| formula | symmetry | case | functional | displacement of Cl from the lattice site [Å] |
|---|---|---|---|---|
| aluminium nitride | - | Cl dopant on a N site, charge state 0, optimized geometry with off-center Cl | r²SCAN | 0.71 |
| bixbyite In2O3 | Ia-3 | Cl on O's site, charge +1 | r²SCAN | 0.32 |
| gallium monoarsenide | - | Cl dopant on an As site, charge state +2 | r²SCAN | 0.00 |
| alpha-Al2O3 | R-3c | Cl on O's site, charge +1 | r²SCAN | 0.15 |
| magnesium monoxide | - | Cl dopant on an O site, charge state +1 | r²SCAN | 0.00 |